Simulation summary

Compound & Case & Theory & Remark & Energy of the conduction valley at 0.33 of the way from Γ to Z relative to the band edge (undoped host) [eV] & Change on doping in the energy of the conduction valley at 0.33 of the way from Γ to Z relative to the band edge [eV] \\
\hline
Si$_{3}$Ge (P-4m2) with a substitutional Ga concentration of 7.5×10²⁰/cm³ (6.25% of Ge lattice sites) & atomically ordered alloy, neutral dopants on a regular lattice, r2SCAN cell of the dopant-free crystal, SOC off & TASK on r²SCAN geometries & not checked against measurements & 0.254 & -0.014 \\